Computed values

At the HSE06 level, a (110)-oriented Cd2OSe surface [Cmc21, no. 36] (10.8 Å thick layer) (remark: doubtful: the cells may differ in a second way, such as a distortion that only some of them made, so their differences needn't come from the stated change) shows a calculated smallest valence-to-conduction band gap at the same k-point of 1.592 eV.

According to PBEsol, P substituting for S in Ag2Al2STe3 [C2] (1 in 6) has a calculated largest energy gap near the Fermi level of 0.996 eV and a calculated energy separation between the highest filled and lowest empty states of 0.000 eV.

According to r²SCAN+D3(BJ)-ATM, ZrCuGa [P-6m2, no. 187] has a density of states within about 0.4 eV of the Fermi energy of 0.398 states/eV per atom.

At the HSE06 level, a (110)-oriented Mg2RhAu surface [P4/mmm, no. 123] (6.9 Å thick layer) shows a WF of 4.18 eV.

At the PBEsol level, a Pb atom occupying a Si lattice site in Ti3C2Si MAX phase (1 of 8 replaced) shows a substitutional energy of 1.27 eV.

According to PBEsol, a (110)-oriented Ba5Ga surface [P4/mmm, no. 123] (8.8 Å thick layer) has a calculated E_g of 0.00 eV.

According to r2SCAN, a (100)-oriented Cu5Al2Si surface [I4/mmm, no. 139] (7.5 Å thick layer) (remark: doubtful: the cells may differ in a second way, such as a distortion that only some of them made, so their differences needn't come from the stated change) has a WF of 4.32 eV.

According to PBEsol, YBiO3 [R-3] has a formation energy per atom of -2.45 eV per atom.

At the PBEsol level, a Br atom occupying a N lattice site in rock-salt indium(III) nitride (1 of 16 replaced) shows a density of states within about 0.4 eV of the Fermi energy of 0.086 states/eV per atom.

According to PBEsol, a Li atom occupying a Mg lattice site (site 1 of 2) in Mg2Cd3ZnTe6 [Cm, no. 8] (doped with 16.7% lithium) (remark: doubtful: the k-mesh, or the interpolation on it, may be too coarse) has a calculated largest energy gap near the Fermi level of 1.232 eV.

According to SevenNet-l3i5 (machine-learned potential), Ga substituting for B in Mg2Rh5AlB2 [P4/mbm] (1 in 8) has a substitutional energy of 1.34 eV.

At the rMS-RPBEl level, Cd substituting for Sb in BaAuSbSe3 [P21/m] (1 in 4) shows a density of states within about 0.4 eV of the Fermi energy of 0.108 states/eV per atom.

At the r2SCAN level, a La atom occupying a Sc lattice site in K2ScRuO6 [Fm-3m, no. 225] (1 of 4 replaced) shows a density of states within about 0.4 eV of the Fermi energy of 0.421 states/eV per atom.

At the r2SCAN level, a (001)-oriented FeB-type hafnium monosilicide surface (7.8 Å thick layer) shows an E_surf of 2.49 J/m2.

At the MS0 level, SrMgHg2Al2 [C2/m, no. 12] shows a calculated E_g of 0.00 eV.

At the HSE06 level, magnesium molybdate (MgMoO4) [P4/nbm, no. 125] shows a m_h* (harmonic average over directions) of 2.260 m_0.

At the r²SCAN+D3(BJ) level, a Pb atom occupying a Sn lattice site (site 2 of 2) in TiSn4S10 [P-3m1, no. 164] (1 of 16 replaced) shows a lattice parameter a of 3.626 Å, a c of 29.49 Å, a mean dopant–neighbour distance over the 6 closest atoms of 2.631 Å and a relative change in mean atomic volume of 0.455 %.

According to PBEsol, a (11-20)-oriented Hf4GeC2Bi surface [P-6m2, no. 187] (6.7 Å thick layer) has an E_surf of 2.03 J/m2.

According to rev-vdW-DF2, Ta5Si3N [P63/mcm] has a density of states within about 0.4 eV of the Fermi energy of 0.371 states/eV per atom.

At the SevenNet-0 (machine-learned potential) level, Sc2ZrPd [P4/mmm, no. 123] (remark: doubtful: it relaxed to a cell whose proportions differ from the given one's by over 8%) shows a single-crystal elastic constant C44 of 19.47 GPa, a Poisson's ratio (Voigt–Reuss–Hill average) of 0.398, a longitudinal sound velocity v_l (polycrystalline) of 4.059 km s⁻¹, a transverse acoustic velocity v_T in polycrystalline form of 1.671 km s⁻¹ and a Debye temperature Θ_D from the average sound velocity of 203.3 K.

At the r²SCAN+SOC level, the (110) surface of HfTiAuCu [P4mm] (9.3 Å film) shows a WF of 4.39 eV.

According to r²SCAN+D3(BJ), an I atom occupying a Se lattice site in Be3ZnSe4 [P-43m, no. 215] (1 of 32 replaced) (remark: doubtful) has a substitutional energy of 2.99 eV.

At the PBEsol level, a Ti atom occupying a W lattice site (next to 8 W) in TaW3 [P4/mmm, no. 123] (1 of 24 replaced) shows a density of states within about 0.4 eV of the Fermi energy of 0.450 states/eV per atom.

At the rVV10 level, a 2D slab of Pt3TeS2Se3 [Cm, no. 8] (1-layer) shows an energy of cleavage of 0.49 J/m2.